Sc2RhGa in P4/mmm / DFT-r2SCAN / energy width ΔE of the hyperbolic window: 0.00 eV / absorptive part ε_2 of the interband dielectric function averaged from 800 to 2500 nm: 25
RaB12H12 in P31c / DFT-r2SCAN / effective mass of conduction electrons within the a–b plane: 0.60 m_0 / electron mass parallel to the c-axis: 0.57 m_0
Y3Te2S in C2/m / r2SCAN+rVV10 / DOS(E_F) (with SOC): 0.36 per eV per atom
CaNi in Cmcm / DFT-r2SCAN / unscreened Drude plasma energy: 3.31 eV / lowest unscreened intraband plasma energy over electric-field directions: 2.60 eV / lowest plasmon energy ħω_pl: 7.39 eV / localised surface plasmon Q factor (−ε_1/ε_2) for 633 nm light: 0.19 / total solar absorptance of an opaque surface: 48 % / fraction of daylight transmitted by a 10-nm-thick film: 30 %
Ba2Au7Zn12 in P-6 / DFT-r2SCAN / barium 5d density of states at the Fermi energy per eV per barium atom: 0.50 / gold 5d density of states at the Fermi energy per eV per gold atom: 0.047 / zinc 3d density of states at the Fermi energy per eV per zinc atom: 0.005
Sr2Pt3InGa4 in P-4m2 / DFT-r2SCAN / imaginary part of the interband dielectric function at 0.5 eV: 58 / imaginary part of the interband dielectric function at 0.75 eV: 41 / imaginary part of the interband dielectric function at 1 eV: 30 / imaginary part of the interband dielectric function at 1.25 eV: 27 / imaginary part of the interband dielectric function at 1.5 eV: 20 / imaginary part of the interband dielectric function at 2 eV: 14
Cs4PbO4 in P21/c / r2SCAN+rVV10 / K/G: 3.03 / longitudinal sound velocity v_L: 2.59 km/s / speed of sound (transverse waves): 1.24 km/s / average sound velocity: 1.39 km/s / Θ_D: 140 K / minimum lattice contribution to the thermal conductivity: 0.32 W/(m K)
YbMnGe in Pnma / DFT-r2SCAN / incompressibility: 66 GPa
La5PdZn4 in P4/mmm / DFT-r2SCAN / average net Bader charge per La atom: 1.18 e / average net Bader charge per Pd atom: -1.48 e / average net Bader charge per Zn atom: -1.10 e
CaRhSi2 in Cmcm / DFT-r2SCAN (remark: elastically unstable) / second-order elastic constant C11: 149 GPa / second-order elastic constant C12: 77.3 GPa / second-order elastic constant C13: 64.7 GPa / second-order elastic constant C22: 194 GPa / second-order elastic constant C23: 101 GPa / second-order elastic constant C33: 157 GPa
HfTi2Ir2In3 in Amm2 / DFT-r2SCAN / atomic volume: 18.4 A^3/atom
Ti6PtSn in Pm-3 / DFT-r2SCAN / shortest Ti–Ti bond length: 2.45 Å / shortest Ti–Pt bond length: 2.84 Å / shortest Ti–Sn bond length: 2.89 Å